Computed values

Formula & Symmetry & Functional & Remark & Result \\
\hline
15R-SiC & - & r²SCAN with HSE06 band edges & - & p type limit above valence band -0.66 eV; n type limit below conduction band -1.64 eV \\
orthorhombic Rb2Mg5As4 & Cmcm & r²SCAN+rVV10 with HSE06 band edges & - & p type limit above valence band -0.39 eV; n type limit below conduction band -0.27 eV \\
tetragonal Cu2InBSe4 & I-4 & r²SCAN with HSE06 band edges & - & p type limit above valence band -0.28 eV; n type limit below conduction band 1.09 eV \\
orthorhombic Dy2ZnS4 & Pnma & r²SCAN with HSE06 band edges & - & p type limit above valence band 0.52 eV; n type limit below conduction band 0.35 eV \\
Ag2TeS3 & Cc & r²SCAN with HSE06 band edges & - & p type limit above valence band 0.30 eV; n type limit below conduction band 0.81 eV \\
orthorhombic AgAlO2 & - & r²SCAN with HSE06 band edges & only lower bounds & p type limit above valence band -0.23 eV; n type limit below conduction band 0.15 eV \\
orthorhombic FeAs4 & C222_1 & r²SCAN with HSE06 band edges & - & p type limit above valence band -0.42 eV; n type limit below conduction band -0.03 eV \\
hexagonal NaBaPdH3 & P6_3/mmc & r²SCAN with HSE06 band edges & - & p type limit above valence band 0.75 eV; n type limit below conduction band 0.32 eV \\
monoclinic InSb2S4Cl & C2/m & r²SCAN+rVV10 with HSE06 band edges & - & p type limit above valence band 0.79 eV; n type limit below conduction band 0.59 eV \\
rhombohedral ZnGa4As4S & R3m & r²SCAN with HSE06 band edges & - & p type limit above valence band -0.40 eV; n type limit below conduction band 0.37 eV \\
monoclinic BaGa2As2 & P2_1/c & r²SCAN+rVV10 with HSE06 band edges & - & p type limit above valence band -0.47 eV; n type limit below conduction band 0.20 eV \\
triclinic RuP3 & P-1 & r²SCAN with HSE06 band edges & - & p type limit above valence band -0.32 eV; n type limit below conduction band -0.67 eV \\
La3MgAlS7 & P63 & r²SCAN with HSE06 band edges & - & p type limit above valence band 0.69 eV; n type limit below conduction band 0.69 eV \\
tetragonal Li8N2Se & I4_1md & r²SCAN with HSE06 band edges & - & p type limit above valence band 0.73 eV; n type limit below conduction band 0.81 eV \\
tetragonal AgCuCdSnSe4 & I-4 & r²SCAN+rVV10 with HSE06 band edges & only lower bounds & p type limit above valence band 0.24 eV; n type limit below conduction band -0.02 eV \\
rhombohedral Ca2LaNbO6 & R3 & r²SCAN with HSE06 band edges & - & p type limit above valence band 1.94 eV; n type limit below conduction band 1.66 eV \\
orthorhombic ordered Cd0.5Zn0.5O & Pna2_1 & r²SCAN with HSE06 band edges & - & p type limit above valence band 0.21 eV; n type limit below conduction band -2.05 eV \\
monoclinic AgAuCl4 & C2/c & r²SCAN+rVV10 with HSE06 band edges & - & p type limit above valence band -0.33 eV; n type limit below conduction band 0.10 eV \\
monoclinic Bi2O2(SO4) & C2/c & r²SCAN with HSE06 band edges & - & p type limit above valence band 1.07 eV \\
triclinic ordered Hf0.875Zr0.125O2 & P-1 & r²SCAN with HSE06 band edges & only lower bounds & p type limit above valence band 0.92 eV; n type limit below conduction band 0.00 eV \\
orthorhombic ordered Ba0.5Ca0.5O & Pnma & r²SCAN with HSE06 band edges & only lower bounds & p type limit above valence band 0.24 eV; n type limit below conduction band -0.12 eV \\
Cs2NaErCl6 & Fm-3m & r²SCAN+rVV10 with HSE06 band edges & only lower bounds & p type limit above valence band 0.46 eV; n type limit below conduction band 0.76 eV \\
monoclinic ZrSnF6 & P2/c & r²SCAN+rVV10 with HSE06 band edges & - & p type limit above valence band 1.39 eV; n type limit below conduction band 1.78 eV \\
monoclinic Cu2CdSiSe2S2 & C2 & r²SCAN with HSE06 band edges & - & p type limit above valence band 0.12 eV; n type limit below conduction band 0.90 eV \\
tetragonal Al2S3 & - & r²SCAN with HSE06 band edges & - & p type limit above valence band 0.61 eV; n type limit below conduction band -0.11 eV \\
rhombohedral ordered Mg0.5Zn0.5O & R-3m & r²SCAN with HSE06 band edges & - & p type limit above valence band 0.54 eV; n type limit below conduction band 0.58 eV \\
forsterite (Mg2SiO4) & Pnma & r²SCAN with HSE06 band edges & only lower bounds & p type limit above valence band 0.77 eV; n type limit below conduction band 0.63 eV \\
tetragonal Ag2ZnSiTe4 & I-4 & r²SCAN+rVV10 with HSE06 band edges & - & p type limit above valence band 0.02 eV; n type limit below conduction band 0.99 eV \\
tetragonal Mg6CdZnO8 & P4/mmm & r²SCAN with HSE06 band edges & - & p type limit above valence band -0.76 eV; n type limit below conduction band 1.15 eV \\
ErCuS2 & Pnma & r²SCAN with HSE06 band edges & only lower bounds & p type limit above valence band 0.38 eV; n type limit below conduction band 1.29 eV \\
rock-salt BaTe & Fm-3m & r²SCAN+rVV10 with HSE06 band edges & - & p type limit above valence band -0.45 eV; n type limit below conduction band -1.51 eV \\
scheelite-type SrMoO4 & - & r²SCAN with HSE06 band edges & only lower bounds & p type limit above valence band 1.09 eV; n type limit below conduction band -0.36 eV \\